{"formula": "bare Pt(111)", "case": "surface Pt atom (bonded to 9 Pt, and to Ti of the adsorbate; 0.1 Å above the adsorbate-free surface's top heavy atom) beside the adsorbed product of the step TiCl4 → TiCl3* + Cl*, coverage 0.94 per nm²", "xc": "PBEsol ΔSCF on r2SCAN+rVV10 geometries", "remark": "its lab check passed, but had no case like this; the program warned about the relaxation's electronic state; the product may have lower forms", "Pt 4f7/2 BE (vs. E_F, one-point calibration to experiment) [eV]": 71.50, "Pt 4f7/2 binding energy shift relative to the substrate peak [eV]": 0.44}